DFT results

| crystal | case | theory | remark | distance between Cs and the closest atom [angstrom] |
|---|---|---|---|---|
| an extra Cs atom in amorphous Si3N4 | charge +1, mean over cells' lowest sites | r2SCAN meta-GGA | this method missed its lab check; a learned potential made the glass; the guest binds to a flaw of the glass in some cells | 2.68 |
| Cs_i in amorphous SiO2 | for q = +1, averaged over cells with only the lowest-energy site of each counted | r2SCAN meta-GGA | this method missed its lab check; a learned potential made the glass | 3.23 |